Calculated properties

[r²SCAN] Fe2Co2Al7 (space group C2/m): G = 90 GPa, Young's modulus of elasticity = 222 GPa
[r2SCAN+rVV10] As2O3 (space group P21): G = 14 GPa, Young's modulus of elasticity = 34 GPa [measured: As2O3 (amorphous): shear modulus 4.5 GPa, Young's modulus 11.9 GPa]
[r²SCAN] ZrNb3C4 (space group R-3m): G = 206 GPa, Young's modulus of elasticity = 499 GPa
[r²SCAN] CaSnF6 (space group Fm-3m): G = 25 GPa, Young's modulus of elasticity = 66 GPa
[r2SCAN+rVV10] BaGdCl5 (space group C2/c): G = 18 GPa, Young's modulus of elasticity = 49 GPa
[r2SCAN+rVV10] h-YInO3: G = 64 GPa, Young's modulus of elasticity = 170 GPa
[r2SCAN+rVV10] NdGa3(BO3)4 (space group R32): G = 65 GPa, Young's modulus of elasticity = 175 GPa
[r²SCAN] Heusler Ni2MnSn: G = 46 GPa, Young's modulus of elasticity = 126 GPa
[r²SCAN] B2 CoGa (space group Pm-3m): G = 93 GPa, Young's modulus of elasticity = 239 GPa
[r²SCAN] NpO2 (space group Fm-3m): G = 70 GPa, Young's modulus of elasticity = 188 GPa
[r²SCAN] LaMn2Ge2 (space group I4/mmm): G = 56 GPa, Young's modulus of elasticity = 137 GPa
[r²SCAN] Li3RhH4 (space group Cmcm): G = 26 GPa, Young's modulus of elasticity = 65 GPa
[r2SCAN+D4] BiGeTe3 (space group P-31m): G = 12 GPa, Young's modulus of elasticity = 30 GPa
[r²SCAN] CrS (space group P63/mmc): G = 26 GPa, Young's modulus of elasticity = 71 GPa
[r²SCAN] Mg2ZnSeS2 (space group Cmc21): G = 23 GPa, Young's modulus of elasticity = 61 GPa
[r2SCAN+U] Ca2MnF6 (space group P42/mnm): G = 26 GPa, Young's modulus of elasticity = 69 GPa